Task: estimate the LAK on r2SCAN geometries result for an O atom (bonded to 2 In and 2 Zn; 3.32 Å from the defect) at interstitial H (charge -1; as a hydroxyl; nearest metals Ga at 2.5 Å, Ga at 2.5 Å, Ga at 2.8 Å, Ga at 2.9 Å and In at 3.0 Å) in non-crystalline InGaZnO$_4$ (remark: such values missed their lab check; a learned potential made the glass; metals trap two of the electrons, and in HSE06 such forms are almost never as stable as charge +1; includes a lasting rearrangement of the glass).
Answer: C_Q(¹⁷O) 2.00 MHz

Task: estimate the r2SCAN meta-GGA result for an O atom (bonded to 2 In and 2 Zn; 3.46 Å from the defect) at interstitial H (charge -1; as a hydroxyl; nearest metals Zn at 2.2 Å, In at 2.6 Å, Zn at 2.9 Å, In at 3.1 Å and In at 3.1 Å) in In-Zn-O in the amorphous phase (In:Zn at. ratio 2:1) (remark: such values missed their lab check; a learned potential made the glass; the structure isn't a minimum in HSE06; it may ionize in a larger cell; metals trap two of the electrons, and in HSE06 such forms are almost never as stable as charge +1; includes a lasting rearrangement of the glass).
Answer: C_Q(¹⁷O) -2.75 MHz and η (EFG) 0.62

Task: estimate the HSE06 on r2SCAN geometries result for an O atom (bonded to 1 Ga and 3 Zn; 3.41 Å from the defect) at interstitial H (charge +1; as a hydroxyl; nearest metals Zn at 2.3 Å, Ga at 2.4 Å, Ga at 2.7 Å, Zn at 2.8 Å and Zn at 3.2 Å) in amorphous multicomponent oxide with In, Ga and Zn cations in a mole ratio of 1:1:4 (remark: such values missed their lab check; a learned potential made the glass; includes a lasting rearrangement of the glass).
Answer: C_Q(¹⁷O) -2.86 MHz

Task: estimate the LAK on r2SCAN geometries result for an O atom (bonded to 2 Ga and 1 Zn at 1.82 to 1.90 Å) in Ga-Zn-O in the amorphous phase (Ga:Zn at. ratio 5:1) (undefected host, quenched structure no. 1) (remark: such values missed their lab check; a learned potential made the glass).
Answer: C_Q(¹⁷O) 5.62 MHz

Q: What does r2SCAN meta-GGA give for an O atom (bonded to 2 In and 1 Ga at 1.81 to 2.10 Å) in In-Ga-O in the amorphous phase (In:Ga at. ratio 1:2) (undefected host, quenched structure no. 1) (remark: such values missed their lab check; a learned potential made the glass)?
A: The C_Q(¹⁷O) is 5.00 MHz and the η (EFG) is 0.32.

Q: What does LAK on r2SCAN geometries give for an O atom (bonded to 1 In and 2 Ga; 3.87 Å from the defect) at an O vacancy holding one H (charge +1; as H on metal; the missing O was bonded to 1 In and 2 Ga; nearest metals Ga at 1.8 Å, Ga at 2.2 Å, In at 2.5 Å, Ga at 2.8 Å and In at 3.6 Å) in amorphous In-Ga oxide (In:Ga = 1:1) (remark: such values missed their lab check; a learned potential made the glass)?
A: The C_Q(¹⁷O) is 3.87 MHz.

Q: What does HSE06 on r2SCAN geometries give for an O atom (bonded to 2 In and 1 Ga; 3.09 Å from the defect) at interstitial H (charge +1; as a hydroxyl; nearest metals Ga at 2.4 Å, In at 2.6 Å, In at 2.7 Å, In at 2.9 Å and In at 3.0 Å) in amorphous multicomponent oxide with In, Ga and Zn cations in a mole ratio of 1:2:1 (remark: such values missed their lab check; a learned potential made the glass)?
A: The C_Q(¹⁷O) is 4.24 MHz.

Task: estimate the r2SCAN meta-GGA result for an O atom (bonded to 3 In; 3.03 Å from the defect) at interstitial H (charge +1; as a hydroxyl; nearest metals In at 2.6 Å, In at 2.6 Å, In at 2.9 Å, In at 3.0 Å and In at 3.2 Å) in non-crystalline In$_2$O$_3$ (remark: such values missed their lab check; a learned potential made the glass).
Answer: C_Q(¹⁷O) 3.64 MHz and η (EFG) 0.26